Simulation summary

1. trisilicon tetranitride (space group P63/m), at 20 GPa, initial structure P63: PBEsol+D3(BJ) enthalpy relative to the I-43d structure 35.39 meV/atom